Sc₃VO₆ (R3) by DFT-r2SCAN -> electronic DOS in a window of about ±0.4 eV centered on the Fermi energy 0.392 states/eV per atom, spin polarization near EF 100 %, maximum site-projected spin moment 1.811 Bohr magnetons, formation energy referenced to the R-3c phases of V₂O₃ and Sc₂O₃ 46.39 meV per atom
U2Ni3Al (P63/mmc) by DFT-PBEsol -> magnetization M 0.34 μB per atom
LaAu2Ge2 (I4/mmm), neutral Au vacancy, 25-atom cell by HSE03 -> electronic DOS in a window of about ±0.4 eV centered on the Fermi energy 0.273 states/eV per atom
chalcostibite copper antimony disulfide (Pnma), Ti-on-Cu substitution, substituted fraction x = 1/8 by DFT-PBEsol -> substitutional energy -0.78 eV
Th2NBiO (I-4m2) by DFT-r2SCAN -> lattice parameter a 4.084 Å, length of lattice vector c 13.03 Å
IrPtGe₂ (P2₁/m), (010) surface plane, slab thickness = 5.5 Å by DFT-r2SCAN -> surface energy per unit area 1.60 J m⁻²
MnSeTe (P3m1), sheet, 2 layers by DFT (LDA) -> cleavage energy Ecl 0.30 J m⁻²
CuInSn (R-3m), neutral vacant Cu site, 24 atoms per supercell by DFT (LDA) -> electronic DOS in a window of about ±0.4 eV centered on the Fermi energy 0.403 states/eV per atom
CaLa₅ (P4/mmm), (110) surface plane, slab thickness = 10.3 Å by HSEsol -> electron work function 2.78 eV
YB (R-3m) by DFT-HSE06 -> electronic DOS in a window of about ±0.4 eV centered on the Fermi energy 0.601 states/eV per atom
Zr3Co2PdAl3 (P31m), neutral Pd-on-Zr antisite, 27-atom cell by DFT (LDA) -> electronic DOS in a window of about ±0.4 eV centered on the Fermi energy 0.676 states/eV per atom
RbLiZnO₂ (C2/m), (110) surface plane, slab thickness = 12.7 Å by DFT-PBEsol -> CBM depth below vacuum 1.66 eV